Computed values

CdZnTe2 (space group R3m) (-3.6% biaxial strain in the (0001) plane) was studied in PBE, where its electron band mass equals 0.07 mₑ.
Within r2SCAN+D3(BJ), Cs4TiGeCl12 (space group R-3m) (at 8 GPa) is found to have an electron band mass of 1.18 mₑ.
Within r2SCAN+D3(BJ), LiAsNF (space group No. 160) is found to have an electron band mass of 0.63 mₑ.
YTaO4 (yttrium tantalate) (space group No. 115) was studied in rev-vdW-DF2 (remark: doubtful), where its electron band mass equals 0.69 mₑ.
W2MoO9 (space group Cmmm) was studied in PBEsol (remark: doubtful: the gap is so narrow that the bands may be inverted), where its electron band mass equals 0.23 mₑ.
Within r2SCAN+D3(BJ), ordered Sn0.5Si0.5O2 (space group No. 4) is found to have an electron band mass of 0.54 mₑ.
α-silicon nitride (space group No. 159) (+1.6% uniaxial strain along [0001], other dimensions held) was studied in GFN1-xTB (tight binding), where its electron band mass equals 0.94 mₑ. When Si3N4 (amorphous) is measured, the electron mass is 0.5 m_e (film, approximate value).
KLaHf2O6 (space group Amm2) was studied in PBE (remark: doubtful), where its electron band mass equals 0.79 mₑ.
Within optB88-vdW, PbZrBa2O6 (space group No. 225) is found to have an electron band mass of 0.37 mₑ.
ZrS2 (zirconium disulfide) (space group No. 164) was studied in PBEsol, where its electron band mass equals 0.55 mₑ.
Within PBEsol+D3(BJ), TlRbO (space group No. 129) (remark: doubtful) is found to have an electron band mass of 0.66 mₑ.
AsPN2Cl4 (space group Cm) (+4.5% uniaxial strain along [010], other dimensions held) was studied in PBE+D3(BJ), where its electron band mass equals 3.42 mₑ.
Within PBE+D3(BJ), ordered Zr0.5Ti0.5I4 (space group No. 5) (remark: doubtful) is found to have an electron band mass of 3.71 mₑ.
ordered Zr0.5Ti0.5O2 (space group No. 115) (at 6 GPa) was studied in RPBE (remark: doubtful), where its electron band mass equals 1.01 mₑ.
8H-silicon carbide was studied in r2SCAN+D3(BJ), where its electron band mass equals 0.38 mₑ. In the lab, SiC (α, wurtzite, P63mc) shows an electron mass of 0.6 m_e.
Within PBE, HfZrSr2O6 (space group No. 38) (at 6 GPa) is found to have an electron band mass of 0.53 mₑ.